Computed values

compound & space group & case & theory & remark & q_max (stable charge states) [e] & lowest charge state that is stable [e] \\
\hline
BiSbTe₃ & P2/m & Ba on the Bi site, an ordered alloy & DD-RSH-CAM & this method missed its lab check & 0.00 & -1 \\